rutile titanium dioxide, substitutional Cu on the Ti site, charge -1, spin 1, about D2h symmetry, nucleus: Ti with 6 O at 1.90 to 1.99 Å, 2.92 Å from the atom with the most spin, mean of 2 alike by r2SCAN on HSE06 geometries (remark: not checked against measurements) -> ⁴⁷Ti quadrupolar coupling constant -18.1 MHz
the aqueous cleavage of the Si-H bond of SiH(SiH3)2-H (a cluster model of silicon) by HF with HCl, 3 further explicit waters, etchant at 1 mol/L, its parts already together, direct path with no adduct by ωB97M-V/SMD//B3LYP-D4 (remark: this method missed its lab check) -> activation free energy at 25 °C (largest rise from the reactants or any earlier minimum) 95.9 kJ/mol, decadic logarithm of the Eyring–Polanyi rate per bond in s⁻¹ at 25 °C with the pre-formed etchant complex at 1 mol dm⁻³ -4.0
Sn–O bond cleavage in Sn(OH)$_3$-OSn(OH)$_3$ (a cluster model of SnO$_2$) by F⁻ in aqueous solution, 1 M etchant, 4 more waters treated explicitly, bond from the metal to the incoming group forms first by ωB97M-V/SMD//B3LYP-D4 (remark: this method missed its lab check; includes the metal's uptake of water; the metal may hold too few waters; forms with a further bridge, which can be much lower, were left out) -> electronic energy of the reactant complex relative to the isolated reactants -169.2 kJ/mol, E$_{elec}$ rel. to isolated reactants (TS1, Sn-F formation, 2 × H transfer) -118.2 kJ/mol, ΔE$_{elec}$ of Int1 (incoming non-aqua ligand coordinated to the metal, bond not yet cleaved) relative to infinitely separated reactants -153.3 kJ/mol, electronic energy of the transition state involving 2 hydrogen transfers (TS2) referenced to the infinitely separated reactants -144.2 kJ/mol, electronic energy of the second intermediate (bond intact, new non-water ligand on the metal) relative to separated reactants -200.4 kJ/mol, relative electronic energy of TS3 (Sn-O scission, separated reactants set to zero) -152.8 kJ/mol
(110)Si/SiO$_2$ structure, O atom (bonded to 1 H at 0.99 Å and 2 Si at 1.74 to 1.75 Å; bonded to the added H; 3.5 Å into the amorphous SiO2 from the interface) at interstitial H (charge +1; 4.3 Å into the amorphous SiO2 from the interface) in a stack by r2SCAN ΔSCF on HSE06 geometries (remark: atoms' shifts narrowly missed their lab check; one small model of the interface) -> O 1s BE shift vs. the same atom without the defect 3.85 eV